Computed values

compound, symmetry, system, theory, remark, result
substrate-free 1L 2H-WSe2 containing an intralayer Pd interstitial, -, -, HSE06 hybrid DFT, the same atoms are lower as another defect; not checked against measurements, binding energy of the free neutral atom to the sheet (positive if bound) -2.38 eV
the gas-phase reaction [ZnMe2]2 → 2 ZnMe2, -, -, ωB97M(2)//PBE0-D3(BJ), not checked against measurements; the dimer is a loose pair, ΔH_diss at 298 K 9.9 kJ mol⁻¹
O on N's site in a stack of amorphous HfO2 between TiN(001) electrodes with 5.2 more O per nm², -, "4.3 Å inside the electrode from interface 1, at a site bonded to 6 Ti, 8.6×10¹³ per cm²", HSE06 hybrid DFT, one site in one model; not checked against measurements, "formation energy at the Fermi energy of the electrode, using O2 and N2 molecules as chemical potential references -1.49 eV"
the product complex of the gas-phase ligand exchange MoO2I2 + Si2H6 → MoH(O)2I + SiH3SiH2I, -, singlet, ωB97X-D3(BJ), -, Mo–I distance (bond broken in the reaction) 2.85 Å; bond order (Mayer) of the Mo–I bond broken on going from reactants to products 0.60; Si–H distance (bond broken in the reaction) 2.67 Å; bond order (Mayer) of the Si–H bond broken on going from reactants to products 0.00; r_Mo–H (bond formed during the reaction) 1.71 Å; bond order (Mayer) of the Mo–H bond formed on going from reactants to products 0.84
a-Si3N4 with 4.3 NH2/nm² and 4.3 NH/nm², -, "reaction [C6H4S]H* + RuO4 → [C6H4S]ORuO2(OH)* at a full inhibitor layer of benzenethiol (bound by PhSH + NH2* → C6H5S* + NH3; 3.4 per nm²), less one molecule per cell,, 1.16 nm² cell", HSE06-D3(BJ)//r²SCAN+rVV10, "not checked against measurements; from a constrained structure, not a true saddle; its edge-sharing tetrahedra may be unusually reactive; one patch of a glass that a learned potential made; the slab has a lower form; the true top may be higher", transition-state energy relative to the separated reactants 0.32 eV; activation energy from the adsorbed state 0.87 eV
OH-terminated amorphous SiO2 (4.1 OH nm⁻²), -, "reaction O-H* + AlMe2(OiPr) → O-AlMe(OiPr)* + CH4 (AlMe2(OiPr) = isopropoxodimethylaluminium) at a full inhibitor layer of (dimethylamino)trimethylsilane (bound by SiMe3(NMe2) + H* → SiC3H9* + C2H7N; 2.8 per nm²), 1.45 nm² cell, gas at 10 Pa", transition-state theory on HSE06-D3(BJ)//r²SCAN+rVV10, not checked against measurements; one patch of a glass that a learned potential made; the slab has a lower form; with estimated vibrations, "log10 of the site-normalized net reaction rate in s⁻¹ at 150 °C, with competing channels neglected -8.5; log10 of the site-normalized net reaction rate in s⁻¹ at 250 °C, with competing channels neglected -7.7; log10 of the site-normalized net reaction rate in s⁻¹ at 350 °C, with competing channels neglected -7.1"
bare wurtzite ZnO(10-10), -, "recoil ejection of O from the surface, kick along the outward normal to the O atom, which has 3 O-Zn bonds to the surface and is outermost, 1.34 nm² cell at 0 K", r2SCAN meta-GGA, not checked against measurements, unrelaxed removal energy of neutral O (all atoms fixed) 6.25 eV
gaseous GaMe2(NH3), -, name: amminedimethylgallium, binary-encounter-Bethe (BEB) theory on Hartree-Fock orbitals with an ωB97M-V threshold, not checked against measurements, total EI cross section (8 eV) 0.586 Å²; total EI cross section (10 eV) 1.12 Å²; total EI cross section (12 eV) 1.80 Å²; total EI cross section (15 eV) 3.08 Å²; total EI cross section (20 eV) 5.78 Å²; total EI cross section (30 eV) 9.51 Å²
Si, -, "Te on a lattice site, charge +1, spin 1/2, about Td symmetry, nucleus: Si with 4 Si at 2.36 Å, 4.49 Å from the atom with the most spin, mean of 6 alike", DD-PBE0 on HSE06 geometries, probably depends on the cell's size; sensitive to the k-mesh, spin density integrated over the atom's Voronoi cell 0.002 electrons
scission of N(CH3)3* into CH3N(CH2)CH3* and H* on γ-TiAl(110) terminated by Al, -, -, rev-vdW-DF2, -, length of the breaking C-H bond in the transition state 1.55 Å; modulus of the imaginary harmonic frequency of the transition structure on a rigid slab 1203 cm⁻¹; net QTAIM charge on the adsorbate in the transition state -0.76 e; ZPE correction to the forward barrier -0.20 eV
wurtzite AlN with B on 8.33% of the cation sites, -, "(0001) film at +3% biaxial strain, one quasi-random Al44B4N48 cell", r²SCAN+rVV10, -, average Bader charge of Al 2.50 e; average Bader charge of B 2.16 e; average Bader charge of N -2.47 e
removal of one chlorine atom from an isolated AlCl3(AsH3) molecule to leave AlCl2(AsH3), -, -, PBE0-D3(BJ)//ωB97X-D3(BJ), not checked against measurements, bond dissociation energy D_0 5.03 eV
wurtzite BeO containing 16.7 at.% zinc relative to total cations, -, "stress-free, one quasi-random Be40Zn8O48 cell", GGA-PBEsol, not checked against measurements, squared thickness-mode coupling factor k_t² 0.9 %
C, P6_3/mmc, "graphitic structure, in tension along [0001], other stresses relaxed", r²SCAN+rVV10, this method missed its lab check, ideal tensile strength (first maximum of the true stress) 2.33 GPa; ratio of theoretical strength to Young's modulus (σth/E) 0.056
amorphous In-Ga-Zn oxide (In:Ga:Zn = 1:3:2), -, "O atom (bonded to 2 Ga and 1 Zn; 3.88 Å from the defect) at interstitial H (charge +1; as a hydroxyl; nearest metals Ga at 2.3 Å, Zn at 2.4 Å, Zn at 2.7 Å, Zn at 2.7 Å and Ga at 3.2 Å)", r2SCAN meta-GGA, "not checked against measurements; a learned potential made the glass; without the cell's charged background, about 0.2 eV higher per unit of positive charge; with the core hole its sign may differ", "O 1s XPS binding energy shift (initial-state approximation) referenced to the mean of all O sites in the defect-free film 0.10 eV; O 1s binding energy shift without final-state effects, relative to the same atom in the absence of the defect 0.36 eV"
Σ11 (554)/(-1-18)[1-10] asymmetric tilt grain boundary in bcc Nb, -, -, r2SCAN meta-GGA, -, d_min(Nb-Nb) 2.49 Å
Ni2Zn3Ge, Fd-3m, r2SCAN structure, HSE06 + Boltzmann transport with a constant mean free path, not checked against measurements, "orbital MR (B ⊥ I, Bλ = 100 T nm, three-axis average) 3.9 %; orbital MR (B ⊥ I, Bλ = 1000 T nm, three-axis average) 56 %; longitudinal orbital magnetoresistance Δρ/ρ at Bℓ = 100 T nm, averaged over three axes 2.4 %; longitudinal orbital magnetoresistance Δρ/ρ at Bℓ = 1000 T nm, averaged over three axes 38 %"
gas-phase reaction Co(CO)2(NO)(NCMe) → Co(CO)(NO)(NCMe) + CO, -, NCMe: acetonitrile, a collision-limit estimate on ωB97M(2)//PBE0-D3(BJ), not checked against measurements; the functionals disagree widely, "log10 k∞ (s⁻¹), upper bound, 200 °C -2.3; log10 k∞ (s⁻¹), upper bound, 300 °C 1.4; log10 k∞ (s⁻¹), upper bound, 400 °C 3.9"
EtNH2 adsorbed on amorphous HfO2 with 6.7 OH per nm², -, "coverage 0.84 per nm², intact", RPBE-D3//r²SCAN+rVV10, "not checked against measurements; one small patch, and a learned potential made the glass", adsorption energy E_ads (negative = exothermic) -1.22 eV
the reaction Ir(MeCp)(cod)* → Ir(cyclo[CCH2CH2CHCHCH2CH2CH])(MeCp)* + H* on Ir(111) precovered with 5.6 NH per nm², -, "1.61 nm² cell, cod: 1,5-cyclooctadiene", harmonic transition-state theory on optB88-vdW//rev-vdW-DF2, "the same calculation in rev-vdW-DF2 missed its lab check on clean surfaces' barriers; the layer has a lower arrangement that the search missed; the search may have missed a lower arrangement of the layer; any barrier to entering the layer is left out; may be too fast, as any rise to the separated fragments isn't counted", "log10 of the reactive uptake coefficient at 300 °C, excluding site blocking by the layer -3.5"
Ge, Fd-3m, "Pb on Ge's site at the intrinsic stacking fault on (111), charge 0", r²SCAN (VASP), -, V_rel (far from the fault) 14.8 Å^3
[Pd(C2H3N3)(OH)(H2O)2]+ in aqueous media, -, "square planar, singlet, ligand bound by 1 ring N, protonated at ring N; ligand, in any protonation state: 1,2,4-triazole", B3LYP-D4/C-PCM with no outer waters, -, palladium–ring nitrogen bond length 1.992 Å; Pd–OOH distance 1.965 Å; d_min(Pd–OH2) 2.090 Å; greatest palladium–oxygen bond length to an aqua ligand 2.108 Å
melt-quenched amorphous InGaZnO4 (quench rate 270 K/ps), -, "Zn atom (with a share of the trapped electrons; neighbours O at 1.91, 2.00 and 2.36 Å; nearest metal Zn at 2.50 Å; 1.67 Å from the defect) at an O vacancy holding one H (charge -1; as H on metal; the missing O was bonded to 1 In, 1 Ga and 2 Zn; nearest metals Zn at 1.7 Å, Zn at 1.8 Å, Ga at 1.8 Å, In at 2.6 Å and Zn at 3.3 Å)", r²SCAN ΔSCF, "not checked against measurements; a learned potential made the glass; it may ionize in a larger cell; metals trap two of the electrons, and in HSE06 such forms are almost never as stable as charge +1; without the cell's charged background, about 0.2 eV higher per unit of positive charge", core-electron binding energy shift ΔCEBE of Zn 2p from the Zn mean in the defect-free film -0.31 eV
gas-phase oxidative addition of CH3OH to RhCl(CO)2 to form RhH(CH3O)Cl(CO)2, -, -, ωB97X-D3(BJ), -, "q(Rh) (Hirshfeld, product) 0.40 e"